Simulation summary

When N substituting for Se (next to 3 In) in InGaSeTe in P3m1 (1 in 8) is calculated with PBE+D3(BJ), the cell parameter a is 3.998 Å, the c-axis lattice parameter is 16.70 Å, the avg. dopant–NN distance (3 neighbors) is 2.145 Å and the change in average atomic volume is -3.635 %.

When TiMo5 in P2/m, #10 is calculated with PBE, the mean density of states in a window of roughly ±0.2 eV centred on EF is 0.606 states/eV per atom.

We ran r2SCAN on the (100) surface of perovskite BaZrS3 in Pnma, #62 (14.2 Å slab) and found that its surface energy is 0.57 J m-2.

We ran rev-vdW-DF2 on NiPt3O8 in P-3m1, #164 and found that its electron band mass is 1.82 m_e.